| crystal | system | theory | remark | average ECN of Al | mean aluminum bond length ⟨d⟩ [angstrom] | average Bader charge of Al [e] | shortest interatomic distance d(Al–Al) [angstrom] | distance from the O vacancy to the nearest Al atom [angstrom] | average change in bond vectors far from the dopants [angstrom] |
|---|---|---|---|---|---|---|---|---|---|
| freestanding (-111)-oriented monoclinic ZrO2 (P21/c) thin film with a thickness of 6 cation layers | 2 substitutional Al (Zr site, central layers) and 1 V_O per 44 Å² supercell, clean slab | r²SCAN+rVV10 | not checked against measurements; the doped film is only metastable | 4.65 | 1.857 | 2.50 | 3.29 | 2.20 | 0.09 |